DFT results

## reaction CoH(PF3)4* → CoH(PF3)3* + PF3* on Co/Si-terminated CoSi(100) precovered with 6.4 Cl per nm², supercell area of 1.56 nm²
optB88-vdW//rev-vdW-DF2 results
remark: the same calculation in rev-vdW-DF2 missed its lab check on clean surfaces' barriers; the clean surface's value is doubtful
change in transition-state energy from the clean surface, with both energies relative to the gas: 0.94 eV

## a parallel bilayer of GaSe-type AlSe on GaSe in AbbA CaaC stacking, sites lettered from the bottom, anions in capitals, strained to a common lattice
HSE06 on r2SCAN+rVV10 geometries results
remark: not checked against measurements
valence-band maximum (VBM) energy referenced to the upper vacuum level, at a fraction 0.18 of the path from Γ to K: -6.022 eV
wavefunction weight on layer 1 from the bottom at the valence band edge E_v: 61 %
wavefunction weight on layer 2 from the bottom at the valence band edge E_v: 39 %
CBM energy at the M point referenced to the top-surface vacuum level: -3.733 eV
layer 1 character of the conduction-band minimum (bottom layer = 1): 16 %
layer 2 character of the conduction-band minimum (bottom layer = 1): 84 %

## Ca interstitial in a-SiOCN with 11% H, charge: 0, configurational average over supercells
r2SCAN meta-GGA results
remark: not checked against measurements; the glass is a bond-switching model
energy barrier to migrate 10 Å from the most stable site: 2.24 eV

## pristine Ta(110), ordered monolayer of the carboxylic acid C12H24O2 (R-COOH → RCOO* + ½ H2, R = undecyl), packing density 4.35 molecules/nm², 1 per supercell
rev-vdW-DF2 results
remark: a carboxylate has bent over, and binds through its carbon too
number of gauche defects in the tails: 0 per cell
avg. no. of bonds to substrate: 9 per molecule
mean O_ads–Ta_surf bond length: 2.32 angstrom
mean C_ads–Ta_surf bond length: 2.50 angstrom